Simulation summary

| Formula | Symmetry | Theory | Result |
|---|---|---|---|
| Fe1 S4 V1 | I$\bar{4}$ | DFT (r2SCAN) | lead of parallel spins with both orders on one structure -91.8 meV per magnetic atom; change of the lead of parallel spins for each 1% more volume 0.60 meV per magnetic atom; excess volume of parallel spins over the opposed order 0.41 %; size of the moments with parallel spins over that in the opposed order 1.12 |
| As1 Mn2 O5 | C2/c | hybrid DFT (HSE06) | computed least direct gap 2.02 eV |
| Hf2FeRh2Sn2 | P-4m2 | DFT (LDA) | largest atomic moment 1.55 μB; magnetisation 0.00 T; size of the spin polarisation at Fermi level 0.00 %; lead of parallel spins over the best other order -50 meV per magnetic atom |
| Au3 O3 Y1 | P6$_3$/mmc | DFT (r2SCAN) | volume 16 Å³/atom |
| Cu3 Li1 Mn5 O12 | I2$_1$2$_1$2$_1$ | r2SCAN+U | largest atomic moment 3.00 μB; magnetisation 0.83 T; lead of parallel spins over the best other order 15.9 meV per magnetic atom |
| Sc3MgPtP5 | P3m1 | r2SCAN+rVV10 | formation energy -1.2 eV/atom |
| CoPdGe | Cmcm | DFT (r2SCAN) | shear modulus 52 GPa; Young's modulus 140 GPa |
| Au2 F3 Ta1 | C2/c | DFT (r2SCAN) | volume 16 Å³/atom |